Simulation summary

We ran BEEF-vdW on Ge substituting for O (site 3 of 4) in TaVO5 in Pnma, #62 (substitution level 1/20) (remark: doubtful) and found that its calculated largest eigenvalue gap in the neighborhood of the Fermi level is 1.381 eV.